DFT results

DFT-HSE06 predicts that the F$_{i}$–Cd$_{Ga}$ complex in GaN (charge -1, spin 1/2, about C1 symmetry, nucleus: F with 3 Ga at 1.99 to 2.17 Å, 1 N at 2.24 Å and 1 Cd at 2.37 Å, part of the defect, 2.24 Å from the atom with the most spin) (remark: in a test radical the isotropic part was over 25% off the all-electron value) has a ¹⁹F isotropic hfc constant of 98.8 MHz and a ¹⁹F dipolar hyperfine coupling T (A∥ = A$_{iso}$ + 2T) of 95.3 MHz.

DFT-HSE06 predicts that the F$_{i}$–Cl$_{O}$ complex in m-ZrO$_2$ (charge +1, spin 1/2, on the O site with 3 Zr at a mean 2.09 Å, about C1 symmetry, nucleus: F with 3 Zr at 2.19 to 2.50 Å, 1 O at 2.40 Å and 1 Cl at 2.49 Å, part of the defect, 3.96 Å from the atom with the most spin) (remark: this charge is never the stable one; in a test radical the isotropic part was over 25% off the all-electron value) has a ¹⁹F isotropic hfc constant of 6.90 MHz and a ¹⁹F dipolar hyperfine coupling T (A∥ = A$_{iso}$ + 2T) of 11.5 MHz.

DD-PBE0 on HSE06 geometries gives the H$_{i}$–F$_{O}$ complex in θ-Al$_2$O$_3$ (C2/m) (charge -1, spin 1/2, on the O site with 3 Al at a mean 1.83 Å, about C1 symmetry, nucleus: F with 3 Al at 1.88 to 2.02 Å and 1 H at 2.05 Å, part of the defect, 1.93 Å from the atom with the most spin) (remark: this charge is never the stable one) a ¹⁹F isotropic hfc constant of 856 MHz, a ¹⁹F dipolar hyperfine coupling T (A∥ = A$_{iso}$ + 2T) of 53.7 MHz and a spin-up minus spin-down electron count in the atom's Voronoi cell of 0.067 electrons.

r²SCAN on HSE06 geometries gives the F$_{O}$–Al$_{Ti}$ complex in rutile TiO$_2$ (charge -1, spin 1/2, about C1 symmetry, nucleus: F with 1 Al at 1.91 Å and 2 Ti at 2.18 to 2.20 Å, part of the defect, 4.44 Å from the atom with the most spin) (remark: in a test radical the isotropic part was over 25% off the all-electron value) a ¹⁹F isotropic hfc constant of -0.77 MHz and a ¹⁹F dipolar hyperfine coupling T (A∥ = A$_{iso}$ + 2T) of 0.18 MHz.

PBEsol on HSE06 geometries gives the F$_{i}$–Ba$_{Hf}$ complex in monoclinic HfO$_2$ (charge 0, spin 1/2, about C1 symmetry, nucleus: F with 3 Hf at 2.17 to 2.66 Å, 2 O at 2.27 to 2.37 Å and 1 Ba at 2.40 Å, part of the defect, 3.02 Å from the atom with the most spin) (remark: a lower, rearranged state exists; in a test radical the isotropic part was over 25% off the all-electron value) a ¹⁹F isotropic hfc constant of -2.22 MHz and a ¹⁹F dipolar hyperfine coupling T (A∥ = A$_{iso}$ + 2T) of 2.06 MHz.